boron diffusion along the CSL heterointerface of Rh(111) and β-phase Si3N4(0001), 25:3 lattice match, 30° rotation, strains of 2% and 2% in Si3N4 by DFT-PBEsol (remark: the same calculation in r2SCAN missed its lab check; an idealized interface) → energy of the substitutional B above the most stable state of B there 0.43 eV, energy of the interstitial B above the most stable state of B there 0.00 eV
grain-boundary diffusion of B along the Σ11 (113)[1-10] symmetric tilt boundary of fcc Cu by RPBE (remark: the same calculation in r2SCAN missed its lab check) → energy of the substitutional B above the most stable state of B there 0.99 eV, energy of the interstitial B above the most stable state of B there 0.00 eV